Crystal	Space group	System	Functional	Remark	Result
CdSrAsI	R-3m, rhombohedral	sheet, 2-layer slab	r2SCAN+D3(BJ)	-	electron affinity 4.65 eV
Pt5CrP	P4/mmm, tetragonal	-	PBEsol	-	lattice constant a 3.891 Å; lattice constant c 6.835 Å
YbGa	Pm-3m	(110) surface, 5.0 Å film	WC	doubtful: it includes the strain energy of another functional's geometry	surface energy 1.01 J/m²
Ni3Mg2As(10-10)	P63/mmc, hexagonal	12.9 Å slab	PET-OMat-S (machine-learned potential)	-	surface energy 1.40 J/m²
silicon disulfide(1 1 0)	Pna21, orthorhombic	13.9 Å slab	optB88-vdW	doubtful: it includes the strain energy of another functional's geometry	surface energy 0.76 J/m²
AcOH(10-10)	R-3m, rhombohedral	4.8 Å slab	PBEsol	-	distance between the film's outermost nuclei 3.708 Å; shortest distance between two atoms 2.124 Å
Ga2InP2Sb(0 1 0)	Imm2, orthorhombic	6.2 Å slab	LDA	-	work function 4.86 eV
AuRb3K2O2Te	Pmm2, orthorhombic	-	HSE06	-	elastic Debye temperature 167.4 K
SnSi7C2	Cm, monoclinic	neutral Li interstitial, supercell of 30 atoms	r2SCAN	-	density of states within about 0.4 eV of the Fermi level 0.109 states/eV per atom
Al3AsSb2	I-4m2, tetragonal	-	r2SCAN	-	formation energy -0.36 eV per atom
PdPtFeV	I-4m2, tetragonal	neutral Pt vacancy, supercell of 32 atoms	r2SCAN	doubtful	mean outward shift of the defect site's first shell of neighbours -0.021 Å; largest shift of a host atom 0.125 Å
tricobalt nitride	P6322, hexagonal	-	rMS-RPBEl	-	density of states within about 0.4 eV of the Fermi level 0.939 states/eV per atom; spin polarisation near the Fermi level -46.28 %; largest spin moment on one atom 1.095 μB